Relaxed structures from a DFT study of the aqueous cleavage of the Si-N bond of SiF3-NHSi(NH2)3 (a cluster model of silicon nitride) by HF; 3 further explicit waters

They can include metastable forms and fragments. Learned potentials proposed many of the starting structures.

The reactants' complex (4 F, 14 H, 4 N, 3 O and 2 Si atoms, singlet), relaxed in B3LYP-D4 in a continuum of water:
27
pbc="F F F"
N 2.763 -0.489 -0.139
Si 1.177 -1.062 -0.169
N 0.521 -0.652 1.491
N 1.109 -2.716 -0.478
N 0.11 -0.203 -1.21
Si 0.494 0.99 -2.302
F -0.781 1.426 -3.15
F 1.07 2.343 -1.678
F 1.612 0.563 -3.358
F -2.529 -0.28 -0.627
O -2.152 -1.565 1.559
O 0.158 2.149 1.569
O -2.099 2.172 0.047
H 3.489 -0.869 -0.742
H 3.043 0.379 0.311
H 1.09 -1.037 2.253
H -0.457 -1.014 1.618
H 1.638 -3.399 0.059
H 0.324 -3.135 -0.97
H -0.923 -0.309 -1.032
H 0.838 2.589 1.037
H 0.464 0.388 1.622
H -2.689 -1.164 2.259
H -0.665 2.194 1.016
H -2.387 -1.065 0.72
H -2.339 1.23 -0.196
H -2.879 2.536 0.49

The products' complex (4 F, 14 H, 4 N, 3 O and 2 Si atoms, singlet), relaxed in B3LYP-D4 in a continuum of water:
27
pbc="F F F"
N -1.114 -1.699 0.114
Si 0.373 -1.444 1.184
N 0.013 -2.442 2.507
N 1.611 -1.762 0.033
N 0.553 0.139 1.713
Si -2.005 1.747 -1.307
F -2.796 2.595 -2.461
F -3.356 0.757 -1.109
F -0.679 2.826 -1.485
F -2.162 2.263 0.24
O 1.606 2.547 -0.016
O -1.079 0.431 -1.684
O 1.62 0.426 -1.836
H -1.988 -1.633 0.649
H -1.131 -2.614 -0.356
H 0.584 -2.399 3.35
H -0.378 -3.374 2.379
H 2.572 -1.693 0.375
H 1.53 -2.609 -0.532
H 0.056 0.495 2.525
H 1.821 1.181 -1.243
H 2.195 3.316 -0.015
H 0.791 2.838 -0.473
H -1.161 -0.965 -0.637
H -0.102 0.553 -1.822
H 0.957 0.884 1.145
H 1.667 -0.362 -1.24

An intermediate (4 F, 14 H, 4 N, 3 O and 2 Si atoms, singlet), relaxed in B3LYP-D4 in a continuum of water:
27
pbc="F F F"
N -2.168 -1.842 -1.292
Si -1.06 -0.618 -0.929
N -1.939 0.803 -0.144
N -0.35 0.143 -2.292
N 0.154 -1.091 0.166
Si 0.054 -1.458 1.843
F -1.652 -1.336 1.778
F 0.076 -0.307 3.009
F -0.081 -2.979 2.43
F 1.762 -1.58 1.963
O 1.81 1.727 -1.092
O 3.436 0.115 0.535
O -0.02 2.683 0.691
H -2.859 -1.729 -2.031
H -2.485 -2.494 -0.577
H -2.455 0.481 0.685
H -2.625 1.252 -0.764
H 0.093 -0.463 -2.984
H -0.892 0.857 -2.782
H 1.097 -1.039 -0.217
H 0.275 2.443 1.583
H 2.367 1.117 -0.555
H 1.157 1.154 -1.556
H 2.909 -0.459 1.127
H 3.953 0.681 1.129
H -1.271 1.548 0.185
H 0.715 2.391 0.09

An intermediate (4 F, 14 H, 4 N, 3 O and 2 Si atoms, singlet), relaxed in B3LYP-D4 in a continuum of water:
27
pbc="F F F"
N 1.288 0.285 -1.807
Si 0.716 0.842 -0.274
N 0.861 2.528 -0.252
N 1.926 0.095 0.932
N -0.79 0.333 0.265
Si -1.349 -1.316 0.688
F -1.914 -2.908 0.875
F -0.714 -1.35 2.281
F -2.839 -0.726 1.232
F 0.118 -1.946 0.05
O 0.72 0.58 3.51
O -2.159 -1.496 -1.081
O -1.031 -0.402 -3.171
H -0.178 -0.071 -2.769
H 1.87 0.934 -2.339
H 1.639 3.013 -0.692
H 0.414 3.096 0.463
H 1.68 0.36 1.908
H 2.898 0.375 0.758
H -1.494 1.063 0.35
H 1.888 -0.932 0.89
H 0.067 -0.064 3.161
H 0.251 1.428 3.526
H -2.349 -2.416 -1.324
H 1.714 -0.642 -1.845
H -1.723 -1.055 -1.88
H -1.51 0.392 -3.454

An intermediate (4 F, 14 H, 4 N, 3 O and 2 Si atoms, singlet), relaxed in B3LYP-D4 in a continuum of water:
27
pbc="F F F"
N -0.21 0.758 -1.263
Si -0.667 1.546 0.318
N 0.582 2.111 1.283
N -1.674 2.817 -0.141
N -1.421 0.153 1.139
Si -0.395 -1.6 1.334
F -1.898 -2.331 1.623
F 0.45 -3.038 1.567
F -0.261 -1.191 2.976
F 1.017 -0.719 0.999
O 2.511 0.358 -1.866
O -0.573 -1.836 -0.4
O 1.694 -2.262 -1.841
H -0.682 1.16 -2.081
H 0.822 0.786 -1.457
H 1.223 1.474 1.747
H 0.958 3.048 1.171
H -2.3 2.756 -0.942
H 0.875 -2.181 -1.286
H -1.694 0.424 2.09
H -1.999 3.503 0.538
H 3.109 0.528 -1.122
H 2.339 -0.617 -1.841
H -0.438 -0.265 -1.212
H -1.325 -2.396 -0.637
H 2.258 -2.893 -1.37
H -2.302 -0.093 0.674

An intermediate (4 F, 14 H, 4 N, 3 O and 2 Si atoms, singlet), relaxed in B3LYP-D4 in a continuum of water:
27
pbc="F F F"
N 1.213 -1.663 1.332
Si -0.103 -0.662 0.869
N -1.446 -1.673 0.705
N -0.616 0.704 1.779
N 0.473 0.063 -0.699
Si 1.823 1.42 -0.842
F 2.986 2.598 -0.975
F 0.775 2.468 -0.175
F 2.788 0.518 0.106
F 1.815 1.179 -2.449
O -1.822 1.216 -1.995
O 1.791 -3.253 -0.999
O -2.862 1.858 0.46
H 2.13 -1.228 1.433
H 1.051 -2.299 2.113
H -1.367 -2.626 0.36
H -2.388 -1.304 0.598
H -0.967 0.504 2.717
H -2.095 1.492 0.973
H 0.785 -0.724 -1.282
H -0.007 1.521 1.822
H -2.401 0.558 -2.407
H -0.363 0.436 -1.204
H 1.613 -2.74 -0.173
H 2.331 -2.657 -1.54
H -2.851 2.811 0.634
H -2.287 1.483 -1.163

An intermediate (4 F, 14 H, 4 N, 3 O and 2 Si atoms, singlet), relaxed in B3LYP-D4 in a continuum of water:
27
pbc="F F F"
N -2.329 0.13 -0.742
Si -0.745 -0.309 -1.246
N 0.116 1.178 -1.494
N -0.67 -1.468 -2.48
N 0.006 -1.094 0.199
Si 1.974 -1.18 0.364
F 2.052 -1.045 -1.319
F 1.769 -1.171 2.033
F 1.881 -2.855 0.285
F 3.64 -1.168 0.503
O -1.926 1.549 1.719
O 1.939 0.68 0.407
O 0.708 1.844 2.382
H -2.835 0.797 -1.328
H -2.111 1.059 0.877
H 0.598 1.279 -2.389
H -0.387 2.042 -1.289
H -1.326 -1.424 -3.258
H 1.536 1.095 1.241
H -0.33 -2.061 0.267
H 0.226 -1.857 -2.768
H -2.421 1.07 2.401
H -0.252 1.709 2.166
H 1.358 1.03 -0.355
H -2.966 -0.623 -0.477
H 0.835 1.431 3.25
H -0.341 -0.64 1.052
